Computed values

ordered Sn₀.₅Ge₀.₂₅Si₀.₂₅ [#160] was studied in HSE06, where its density of states within about 0.2 eV of the Fermi level equals 0.038 states/eV per atom.
Within LDA, MnRbSb [#129] is found to have a net magnetic moment of 0.00 μB per atom.
CaH₂Se₂ [#164] (in the CaH₂S₂ lattice) was studied in rVV10, where its calculated band gap equals 2.29 eV.
Au3Al [I4/mcm] was studied in AM05 (remark: doubtful: it includes the strain energy of another functional's geometry), where its formation energy equals -0.24 eV per atom.